DFT results

orthorhombic Hf3TiIn (Cmcm) by DFT-r2SCAN → volume-normalized absorption cross section of a small nanosphere in water (400–700 nm) 16 μm²/μm³, volume-normalized absorption cross section of a small nanosphere in water (700–1350 nm) 4.3 μm²/μm³
tetragonal Ca2Pt4Sn3Sb (P-4m2) by DFT-r2SCAN → ΔHf -0.77 eV/atom
orthorhombic Y2CoGe (Amm2) by DFT-r2SCAN → m(Co) 1.61 μ_B
monoclinic PdGeSbO6 (C2/c) by DFT-HSE06 → computed bandgap 1.63 eV
rhombohedral Cs3Ac3PuS8 (R-3m) by r2SCAN+rVV10 → shortest Pu–S distance 2.73 Å, shortest Ac–S distance 2.97 Å, shortest Cs–S distance 3.53 Å
orthorhombic YMgCo (Cmcm) by DFT-r2SCAN → principal component of the electric field gradient at the yttrium site 2.84 ×10²¹ V/m², asymmetry parameter of the electric field gradient at Y 0.91, principal component of the electric field gradient at the magnesium site -1.02 ×10²¹ V/m², asymmetry parameter of the electric field gradient at Mg 0.11, magnitude of the Mg quadrupole coupling constant 4.93 MHz, frequency of the uppermost Mg NQR line 1.47 MHz
orthorhombic La3CuZn (Cmcm) by DFT-r2SCAN → fractional change in magnetic moment per fractional change in volume 1.56, inverse volume compressibility 38.8 GPa
orthorhombic CaNpZr2O8 (Cmmm) by DFT-r2SCAN → computed bandgap 2.11 eV
orthorhombic BaAgScTe2Se (Cmcm) by r2SCAN+rVV10 → bulk modulus B0 47 GPa
tetragonal YMgGa2 (P4/mmm) by DFT-r2SCAN → shortest Mg–Ga distance 3.03 Å, shortest Y–Ga distance 3.03 Å
K3NaFe2O8 (P-3m1) by r2SCAN+U → effective mass of electrons 5.40 mₑ
monoclinic KMgI2Cl (P21/m) by r2SCAN+rVV10 → average Bader volume of K 22.2 Å^3, average Bader volume of Mg 6.4 Å^3, average Bader volume of I 49.5 Å^3, average Bader volume of Cl 36.5 Å^3
Ti4Nb4Al (Fmmm) by DFT-r2SCAN → C44 45.3 GPa, C55 13.9 GPa, C66 26.6 GPa
CsCuCl3 (C2/m) by r2SCAN+rVV10 → ΔHf -1.47 eV/atom
monoclinic Rb2WBr6 (C2/m) by r2SCAN+U+rVV10 → shortest W–Br distance 2.55 Å, shortest Rb–Br distance 3.69 Å
rhombohedral ordered Hg0.25Cd0.75Cl2 (R-3m) by r2SCAN+rVV10 shifted to the HSE06 gap → threshold energy for direct absorption of 1 per micrometer 4.35 eV, computed absorption onset energy minus bandgap 0.58 eV, threshold energy for direct absorption of 10 per micrometer 5.24 eV, direct absorption coefficient at 589 nm 0.00 per μm, ideal solar cell efficiency for a 0.5 μm thick absorber with direct absorption only 0.0 %
tetragonal Sr2CuO2F2 (I4/mmm) by DFT-r2SCAN → in-plane (ab) electron effective mass 0.71 mₑ
tetragonal SrZrN2 (I-42d) by DFT-r2SCAN → magnitude of the Zr quadrupole coupling constant 35.4 MHz, frequency of the uppermost Zr NQR line 10.6 MHz, principal component of the electric field gradient at the nitrogen site 2.25 ×10²¹ V/m², asymmetry parameter of the electric field gradient at N 0.77, magnitude of the N quadrupole coupling constant 1.11 MHz, frequency of the uppermost N NQR line 1.05 MHz
LaGeS3 (P21/c) by DFT-r2SCAN → computed bandgap 2.31 eV
Hf6IrAl2 (P-62m) by DFT-r2SCAN → ρ × λ (worst axis) 28.0 ×10⁻¹⁶ Ω m²
CrTiO3(OH) (Pmc21) by r2SCAN+U shifted to the HSE06 gap → static index of refraction (electronic only) 2.14, electronic part of the relative permittivity (εel) 4.58, index of refraction at 589 nm 2.21, zero-frequency electronic birefringence Δn(0) 0.115, birefringence at a wavelength of 589 nm 0.123, Abbe's number 22
monoclinic Tl3TmBi2Te6 (C2/m) by r2SCAN+rVV10 shifted to the HSE06 gap → static index of refraction (electronic only) 3.99, electronic part of the relative permittivity (εel) 16.0, index of refraction at 589 nm 6.38, zero-frequency electronic birefringence Δn(0) 0.043, birefringence at a wavelength of 589 nm 0.678, threshold energy for direct absorption of 1 per micrometer 1.43 eV
tetragonal BaZn6Al2 (P4/mmm) by DFT-r2SCAN → number of electrons in occupied 5p states per Ba atom 6.0, occupied Ba 5p band center relative to the Fermi level -13.33 eV, number of electrons in occupied 3d states per Zn atom 10, occupied Zn 3d band center relative to the Fermi level -7.72 eV, number of electrons in occupied 3p states per Al atom 3.2, occupied Al 3p band center relative to the Fermi level -2.77 eV
monoclinic Tl2Te (C2/c) by r2SCAN+rVV10 → shortest Tl–Te distance 3.14 Å